DFT results

## the aqueous cleavage of the Si-N bond of Si(NHSiH3)(NH2)2-NHSiH3 (a cluster model of silicon nitride) by OH⁻, 3 further explicit waters, etchant at 1 mol/L, associative path
ωB97M-V/C-PCM//B3LYP-D4 results
remark: this method missed its lab check; the change with temperature is unreliable; ωB97M-V's Si-N barriers are far below those from measured etch rates
log10 of the per-bond transition state theory rate in s⁻¹ at 80 °C in 1 M etchant: 1.2

## m-hafnium oxide, complex formed by a Hf vacancy and a Si atom occupying a Hf lattice site, charge -3, spin 1/2, about C1 symmetry, nucleus: O with 3 Hf at 2.05 to 2.15 Å, 2.56 Å from the atom with the most spin
HSE06 results
a_iso(¹⁷O): -15.1 MHz
b(¹⁷O) in A∥ = a + 2b: -11.8 MHz
¹⁷O nuclear quadrupole coupling e²Qq/h: -1.01 MHz
η: 0.85
Voronoi spin population of the atom: 0.066 electrons
s-projected spin magnetization within the atom's PAW sphere: 0.002 electrons

## tetragonal perovskite lead titanate, interstitial P atom
G0W0@r²SCAN + r²SCAN relaxation energies results
remark: a lower state may be missing; an unsure finite-size correction; a charge may not be stable; the host's gap is unsure; not converged with the cell's size; not checked against measurements
(5+/4+) level relative to the valence band maximum: 1.61 eV
(4+/3+) level relative to the valence band maximum: 1.38 eV

## gaseous GaHFCl⁻, doublet, anion of: chlorofluorohydridogallium
ωB97X-D3(BJ) results
zero-point vibrational energy: 0.236 eV

## intermediate in the gas-phase ligand-exchange reaction Co(CH2CHCH2)(CO)3 + Al(CH3)2Cl → CoCl(CO)3 + Al(CH2CHCH2)(CH3)2, singlet state, after bond formation but before bond cleavage
PW6B95-D3(BJ)//ωB97X-D3(BJ) results
remark: not checked against measurements
enthalpy change from the free reactants at 298 K: 0.2 kJ mol⁻¹

## methyl-functionalized amorphous SiO2 (model of SiOCH) with 2.8 Si-CH3/nm² and 1.4 OH/nm², MoCl5 adsorbed on a full inhibitor layer of acetic acid (bound by AcOH + OH* → C2H3O2* + H2O; 0.7 per nm²), lateral cell area 1.45 nm², under 10 Pa of gas
transition-state theory on optB88-vdW//r²SCAN+rVV10 results
remark: not checked against measurements; one patch of a glass that a learned potential made; the slab may have a lower form; with estimated vibrations
log10(equilibrium coverage) of the molecularly adsorbed species at 400 °C, as a fraction of sites and with reactions neglected: -8.7

## Sn segregant at the O-terminated Mo(110)/SiO2(0001) coincidence interface (SiO2 as α-quartz), 1 solute per 1.19 nm², 17:6 surface unit cell match, twist angle 4.7°, SiO2 strain -0.9% and -4.3%
RPBE results
remark: not checked against measurements; an idealized interface, with no sites tried inside the SiO2; the partner has distorted
minimum segregation energy over all sites, relative to a substitutional site in bulk Mo (negative if bound): -0.55 eV

## gaseous Si(NSi2H6)⁻, triplet, anion of: (disilylamido)silicon
r²SCAN-D4//ωB97X-D3(BJ) results
remark: the singlet is spin-contaminated, so the true gap is probably about twice this
singlet–triplet splitting ΔEST (singlet minus triplet, no ZPE): 0.15 eV

## bare W(110), surface W atom (bonded to 10 W, and to Cl of the adsorbate; level with the adsorbate-free surface's top heavy atom; one of 6 alike) beside reacted Cl2 (split into 2 × Cl (on W)), coverage 0.88 per nm²
r²SCAN+rVV10 results
remark: other products may be lower
minimum bond distance r_min(W–W): 2.65 angstrom
length of the longest tungsten–tungsten bond: 3.19 angstrom
bond length between surface W and adsorbate Cl: 2.57 angstrom

## t-KNbO3(001) (space group P4mm) between Rh-terminated RhAl(001) electrodes in short circuit, thickness 17 cation planes, terminated by KO, RhAl in the CsCl structure strained to match the ferroelectric, abrupt junctions, single-domain state
r²SCAN+rVV10 results
remark: not checked against measurements; the electrode is strained by up to 5.6%; carriers spilled into the film in r2SCAN+rVV10, so barriers and fields reflect a pinned band edge, not the interface
out-of-plane internal field E_int in the film (positive if parallel to the polarization): -2.9 MV/cm

## amorphous In-Ga-Zn oxide (In:Ga:Zn = 4:1:1), O atom (bonded to 2 In and 1 Ga at 1.82 to 2.30 Å), defect-free, quenched sample 3
r²SCAN results
remark: such values missed their lab check; a learned potential made the glass
oxygen-17 quadrupolar coupling C_Q: 4.56 MHz
quadrupole asymmetry parameter η: 0.82

## fluorinated (0001)-oriented alpha-phase Al2O3, fluorine areal density 10.2×10¹⁴ cm⁻², reaction Al(hfac)2* + F* → Al vacancy + AlF(hfac)2(g) at a top Al atom (originally bonded to 3 F and 3 O), rebuilt surface structure, A_cell = 1.37 nm²
rev-vdW-DF2//r²SCAN+rVV10 results
remark: not checked against measurements; a state may be metastable; the starting site has a lower form; the surface has many rebuilt forms, and lower ones may exist
desorption energy (E_des) of the etch product: 4.00 eV